Simulation summary

TlMg₂Y₃ (space group P3̄m1) by WC => ΔHf -0.25 eV per atom
CaNi2P2 (space group I4/mmm) by LDA => ΔHf -0.99 eV per atom
SnTa₆Sb (space group Pm3̄) by MS2 => ΔHf -0.15 eV per atom
CsCl-type PdCa (space group Pm-3m) by PBEsol => ΔHf -0.61 eV per atom
delta-TiH2 (space group Fm-3m) by PET-OMAD-S (machine-learned potential) => ΔHf -0.60 eV per atom [measured: formation enthalpy = -144 kJ/mol (cubic, 298 K)]
Al3P2As (space group I-4m2) by PBEsol => ΔHf -0.52 eV per atom
Al₂TaZr (space group P4/mmm) by r2SCAN => ΔHf -0.36 eV per atom
Nb₂LiNaO₆ (space group R3) by PBEsol => ΔHf -2.62 eV per atom
spinel-type MoLi₂O₄ by PBEsol => ΔHf -2.22 eV per atom [measured: MoLi2O4 (R-3): formation enthalpy = -363.36 kcal/mol (298 K)]
CaCu5-type Cu₅La by LDA => ΔHf -0.12 eV per atom [measured: formation enthalpy = -75.7 kJ/mol (298 K)]
TaP (space group P6̄m2) by r2SCAN => ΔHf -1.02 eV per atom
Al₂AgLa (space group P4/nmm) by optB88-vdW => ΔHf -0.23 eV per atom
rock-salt TiC (space group Fm-3m) by PBE => ΔHf -0.88 eV per atom [measured: formation enthalpy = -44.1 kcal/mol (298 K)]
GaYN₂ (space group P3m1) by PET-OMAD-S (machine-learned potential) => ΔHf -0.94 eV per atom
NaLi3Br4 (space group Pm-3m) by PBE => ΔHf -1.60 eV per atom
PdAuCu6 (space group Fm-3m) by PBEsol => ΔHf -0.08 eV per atom